First-principles data

DFT-HSE06 run on zinc-blende indium(III) phosphide in F-43m, complex formed by a phosphorus-on-indium antisite defect and substitutional magnesium on the indium site, charge 0, spin 1/2, about C1 symmetry, nucleus: In with 4 P at 2.54 to 2.61 Å, 6.43 Å from the atom with the most spin (remark: the isotropic part lacks core polarization) finished: ¹¹⁵In hyperfine A-tensor eigenvalue with the smallest absolute value = 114 MHz, principal ¹¹⁵In hyperfine coupling constant of intermediate magnitude = 117 MHz, largest-magnitude principal value of the ¹¹⁵In hyperfine tensor = 133 MHz